| crystal | space group | system | theory | result |
|---|---|---|---|---|
| β-V2O5 | - | temperature: 900, bands: hse06, carriers: electrons, doping: 19 | AMSET without the carriers' screening of phonons (r²SCAN's bands fitted to HSE06's, with spin-orbit coupling) | Seebeck coefficient with 10¹⁹ electrons per cm³ at 900 K by AMSET -477 μV/K; peak power factor with electrons at 900 K by AMSET 4.5 μW/(cm K²); peak power factor with electrons at 900 K by AMSET along the best axis 9.9 μW/(cm K²); ratio of the best axis's peak power factor with electrons at 900 K by AMSET to the worst axis's at that doping 265.3; peak figure of merit with electrons at 900 K for an assumed lattice 0.35 |
| rhombohedral Nb2B2C | R-3m | element: C, hole: whole | r²SCAN, with a whole hole | first inflection of the C K edge with a whole hole 282.5 eV; first peak of the C K edge with a whole hole 285.2 eV; cross-section at the first peak of the C K edge with a whole hole 2.267 Mb; tallest peak of the C K edge with a whole hole 285.2 eV |